DFT results

1. monoclinic zirconium dioxide, O_i–Ge_Zr, charge +1, spin 1/2, about C1 symmetry, nucleus: Zr with 8 O at 2.05 to 2.84 Å, 2.84 Å from the atom with the most spin: r2SCAN on HSE06 geometries (remark: the isotropic part is numerically unsure by about 3 MHz; the isotropic part lacks core polarization; in a test radical the isotropic part was over 25% off the all-electron value) ⁹¹Zr Fermi contact term A_iso 3.37 MHz
2. HZO in Pc, H_i–Si_Hf, polar orthorhombic phase, Hf and Zr in alternate (001) planes, charge 0, spin 1/2, about C1 symmetry, nucleus: Zr with 7 O at 2.09 to 2.31 Å, 3.3 Å from the atom with the most spin: r2SCAN on HSE06 geometries (remark: this charge is never the stable one; the isotropic part is numerically unsure by about 3 MHz; the isotropic part lacks core polarization; in a test radical the isotropic part was over 25% off the all-electron value) ⁹¹Zr Fermi contact term A_iso -4.95 MHz
3. 2H-aluminum nitride, Va_N–Zr_Al, charge +1, spin 1/2, about Cs symmetry, nucleus: Zr with 4 N at 2.04 to 2.79 Å, part of the defect and with the most spin: r2SCAN on HSE06 geometries (remark: hardly checked against measurements for such a metal; much of the isotropic part may be the PAW potential's error; the isotropic part is numerically unsure by about 3 MHz; the orbital term is left out, and may be large; the isotropic part lacks core polarization; in a test radical the isotropic part was over 25% off the all-electron value) ⁹¹Zr Fermi contact term A_iso -0.31 MHz
4. zircon (ZrSiO4), P_Si–N_O, charge -1, spin 1/2, about C1 symmetry, nucleus: Zr with 8 O at 2.20 to 2.32 Å, with the most spin: PBEsol on HSE06 geometries (remark: hardly checked against measurements for such a metal; this charge is never the stable one; much of the isotropic part may be the PAW potential's error; the isotropic part is numerically unsure by about 3 MHz; the orbital term is left out, and may be large; the isotropic part lacks core polarization) ⁹¹Zr Fermi contact term A_iso 84.8 MHz